Calculated properties

| compound | space group | method | remark | result |
|---|---|---|---|---|
| Bi8S9O3 | P1, No. 1 | DD-RSH-CAM | - | theoretical Eg 1.90 eV |
| K2H2SeS | P1, No. 1 | hybrid DFT (HSE06) | doubtful: it includes the strain energy of another functional's geometry | ΔH_mix relative to KHSe (Cc) and KHS (Cc) 0.374 meV/atom |